Crystal; Space group; System; Functional; Workfunction [eV]
V2Mo; -; slab cut parallel to the (110) plane, about 11 Å thick, with Ge for the outermost V; HSE06; 4.21
Y4PdNi; C2/c; (001) surface, 5.1 Å film; HSE06; 2.88
NbMoSe4; -; neutral vacant Se site (next to 2 Mo and 1 Nb) in a sheet, 36-atom cell; rMS-RPBEl; 5.22
PtNiZn3; C2/c; (001) surface, 4.3 Å film; HSE06; 4.50
cubic PtAg3; Pm-3m, #221; (311) face, 7.3 Å film; HSE06; 4.52
orthorhombic Sr3Bi2O; Cmcm, #63; (110) face, 7.5 Å film; HSE06; 2.48
hexagonal TaAgS2; P63/mmc, #194; (10-10) face, 14.2 Å film; PBEsol; 4.47
Hf2ZnN; -; slab cut parallel to the (11-20) plane, about 10 Å thick (on the ordered crystal's own axes), with Cd for the outermost Zn; r2SCAN; 3.56